First-principles data

HfAu5Al in P4/mmm by rSCAN (remark: doubtful: it includes the strain energy of another functional's geometry) => energy of formation -0.3 eV/atom
Ti2TaSn in Ama2, #40 by OFR2 (remark: doubtful: it includes the strain energy of another functional's geometry) => energy of formation -0.2 eV/atom
MoPdZn2 in P4/mmm by r2SCAN+SOC => energy of formation -0.2 eV/atom
TaSiP2 in Amm2, #38 by rVV10 => energy of formation -0.2 eV/atom